First-principles data

| Crystal | Case | Method | Remark | W 4f core-level binding-energy shift relative to the mean line inside the defect-free monolayer WSe2 [eV] |
|---|---|---|---|---|
| amorphous HfO2 on monolayer WSe2 | W atom (bonded to 1 H at 1.88 Å and 5 Se at 2.49 to 2.53 Å; bonded to the added H; 3.1 Å into the monolayer WSe2 from the other interface) at a Se vacancy with added 2 H (charge -1; spin moment 1 μB; 2.0 Å into the monolayer WSe2 from the interface) in a stack | r2SCAN ΔSCF on HSE06+D3(BJ) geometries | atoms' shifts narrowly missed their lab check; one small model of the interface; the mean of any spin-split line | -0.54 |